DFT results

Task: estimate the r2SCAN result for monoclinic Ga7Co2Sc3 (space group No. 10).
Answer: mean Bader basin volume (Sc) 11.9 Å³, mean Bader basin volume (Co) 16.2 Å³ and mean Bader basin volume (Ga) 18.7 Å³

Task: estimate the r2SCAN+rVV10 result for triclinic C8H21Cl2NOPdS2 (space group No. 2).
Answer: mean Bader basin volume (N) 9.4 Å³, mean Bader basin volume (H) 5.7 Å³, mean Bader basin volume (Pd) 19.6 Å³, mean Bader basin volume (C) 9.1 Å³, mean Bader basin volume (O) 20.4 Å³ and mean Bader basin volume (S) 21.2 Å³

Q: What does r2SCAN give for hexagonal Ga5Mo (space group No. 182)?
A: The mean Bader basin volume (Mo) is 17.2 Å³ and the mean Bader basin volume (Ga) is 15.2 Å³.

Task: estimate the r2SCAN+rVV10 result for C10H10AgClN4O4S (space group P21212).
Answer: mean Bader basin volume (Cl) 5.7 Å³

Q: What does r2SCAN+U give for monoclinic Fe2Cu2Ge4O13 (space group No. 11)?
A: The mean Bader basin volume (Cu) is 11.1 Å³, the mean Bader basin volume (Fe) is 8.1 Å³, the mean Bader basin volume (Ge) is 7.5 Å³ and the mean Bader basin volume (O) is 14.1 Å³.

Task: estimate the r2SCAN result for L12 Co3Nb (space group No. 221).
Answer: mean Bader basin volume (Nb) 12.0 Å³ and mean Bader basin volume (Co) 11.8 Å³

Task: estimate the r2SCAN result for monoclinic Pt4SrAs6 (space group No. 15).
Answer: mean Bader basin volume (Sr) 17.9 Å³, mean Bader basin volume (Pt) 22.4 Å³ and mean Bader basin volume (As) 18.4 Å³

Q: What does r2SCAN+rVV10 give for H2SO4 (space group P21/c)?
A: The mean Bader basin volume (H) is 1.4 Å³, the mean Bader basin volume (S) is 3.6 Å³ and the mean Bader basin volume (O) is 15.6 Å³.

Task: estimate the r2SCAN result for tetragonal Mo3WNb4 (space group No. 123).
Answer: mean Bader basin volume (Nb) 14.9 Å³, mean Bader basin volume (W) 19.5 Å³ and mean Bader basin volume (Mo) 18.2 Å³

Q: What does r2SCAN give for orthorhombic Ag2LaBa (space group No. 31)?
A: The mean Bader basin volume (Ba) is 31.9 Å³, the mean Bader basin volume (La) is 28.1 Å³ and the mean Bader basin volume (Ag) is 34.1 Å³.

Task: estimate the r2SCAN result for monoclinic Pd3NiZrHf2As4 (space group No. 6).
Answer: mean Bader basin volume (Hf) 13.8 Å³, mean Bader basin volume (Zr) 13.8 Å³, mean Bader basin volume (Ni) 13.4 Å³, mean Bader basin volume (Pd) 17.9 Å³ and mean Bader basin volume (As) 20.9 Å³

Q: What does r2SCAN+rVV10 give for triclinic C16H12O5 (space group No. 2)?
A: The mean Bader basin volume (C) is 8.9 Å³, the mean Bader basin volume (H) is 5.8 Å³ and the mean Bader basin volume (O) is 15.2 Å³.

Task: estimate the r2SCAN+rVV10 result for orthorhombic PaCuKSe3 (space group No. 63).
Answer: mean Bader basin volume (K) 21.1 Å³, mean Bader basin volume (Cu) 14.7 Å³, mean Bader basin volume (Pa) 20.9 Å³ and mean Bader basin volume (Se) 33.9 Å³

Q: What does r2SCAN give for rhombohedral ZnCu3Mg2 (space group No. 166)?
A: The mean Bader basin volume (Mg) is 6.3 Å³, the mean Bader basin volume (Cu) is 18.7 Å³ and the mean Bader basin volume (Zn) is 18.0 Å³.

Task: estimate the r2SCAN result for hexagonal GaNb3C2 (space group No. 194).
Answer: mean Bader basin volume (Nb) 12.8 Å³, mean Bader basin volume (Ga) 19.1 Å³ and mean Bader basin volume (C) 11.3 Å³

Q: What does r2SCAN+rVV10 give for hexagonal LaLiTe (space group No. 187)?
A: The mean Bader basin volume (Li) is 3.6 Å³, the mean Bader basin volume (La) is 30.9 Å³ and the mean Bader basin volume (Te) is 41.6 Å³.